compound & symmetry & system & functional & remark & result & measured \\
\hline
Ga₂Rh₂Sr & Fddd, orthorhombic & - & LDA & doubtful: it includes the strain energy of another functional's geometry & enthalpy of formation -0.69 eV per atom & - \\
CrMn₃Y₂Si₄ & P4̄m2, tetragonal & - & PBEsol+DMFT & - & maximum long-time d-shell magnetic moment in the paramagnetic phase 1.914 μ_B; maximum instantaneous local moment of a d shell 2.584 μ_B & - \\
Sn5PbSe8 & C2/m & - & HSE06 & - & calculated bandgap energy 0.00 eV & - \\
Pt₃TiSe₆Te₂ & P3m1, trigonal & lattice parameters set to HfPt₃Se₆Te₂ values & r²SCAN+D3(BJ) & - & mean NN distance 2.578 Å; Ti-site bond length averaged over the 6 nearest neighbours 2.616 Å & - \\
Pt₆TiGe₆ & P6/mmm, hexagonal & - & PBEsol+DMFT & - & maximum long-time d-shell magnetic moment in the paramagnetic phase 0.819 μ_B; maximum instantaneous local moment of a d shell 1.775 μ_B; quasiparticle mass renormalization 1.372 & - \\
Sn₂TaS₆ & R3̄, rhombohedral & +1.5% shear, axes [112̄0] and [0001] & r²SCAN+rVV10 & - & DOS within ~0.2 eV of EF 0.222 states/eV per atom; ΔE vs. the undeformed cell 0.143 meV/atom; shear stress component 0.131 GPa & - \\
Mo₂AgLuO₈ & P3̄m1, trigonal & at a pressure of 10 GPa & HSE06 & - & calculated bandgap energy 4.41 eV & Mo2AgLuO8 (scheelite-type, I41/a) at ambient pressure: band gap 3.08 eV \\
SnIn₃Ag₈ & R3m, rhombohedral & lattice parameters set to Cu₈In₃Sn values & HSE03 & - & calculated bandgap energy 0.00 eV & - \\
cubic MnRbCl₃ & - & - & MS1 & - & net magnetic moment μ 0.00 μ_B/atom & - \\
RuCoFeGe & P3m1, trigonal & P3m1 site ordering, fraction of unlike pairs = 67% & r2SCAN & - & enthalpy of formation -0.21 eV per atom & - \\
YSc2Al2N5 & R3m & -1% biaxial strain in the (0001) plane & SevenNet-0 (machine-learned potential) & - & cell volume per atom 10.8 A^3/atom & - \\
Y₈ON & C2, monoclinic & (010) plane strained biaxially by -1.5% & PBEsol & - & DOS within ~0.2 eV of EF 1.162 states/eV per atom; ΔE vs. the undeformed cell 2.382 meV/atom; mean in-plane stress (negative in compression) -0.957 GPa & - \\
Ga₆NP₃As₂ & Pm, monoclinic & - & MACE-MPA-0+D3(BJ) (machine-learned potential) & - & polycrystalline shear modulus in the Voigt-Reuss-Hill approximation 39.43 GPa; VRH Young's modulus 102.2 GPa; Voigt-Reuss-Hill Poisson ratio ν_VRH 0.296; Vickers hardness HV from an empirical formula 5.955 GPa; polycrystalline longitudinal sound velocity 5.303 km s⁻¹; S-wave velocity of the polycrystalline material 2.857 km s⁻¹ & - \\
InAlAg₂S₂Te₂ & C2, monoclinic & - & PET-MAD-S 1.6 (machine-learned potential) & - & bulk modulus 47 GPa & - \\
Pt₂Co₉Fe & P3m1, trigonal & - & AM05 & - & net magnetic moment μ 1.50 μ_B/atom & - \\
AlGa & R-3m & -0.5% biaxial strain in the (0001) plane & PBEsol & doubtful: the k-mesh, or the interpolation on it, may be too coarse & ΔE vs. the undeformed cell 0.347 meV/atom; mean in-plane stress (negative in compression) -0.637 GPa & - \\